At the r2SCAN+rVV10 level, Ni(001)/spinel-type MgAl2O4(001) (remark: this method failed a lab check: a work of adhesion's change between two substrates) shows a work of separation W_sep of 1.16 J m-2, an adhesion energy Wad (capped at twice the metal's surface energy) of 1.16 J m-2 and a Young–Dupré contact angle of 127 degrees.